According to HSE, CrPtS4 (P2/m) (+2% biaxial strain in the (100) plane) has a maximum local spin moment of 2.823 Bohr magnetons.